{"compound": "cubic Mg6TiSe8", "space_group": "Fm-3m", "method": "r2SCAN", "cell volume per atom [Å3/atom]": 21.4}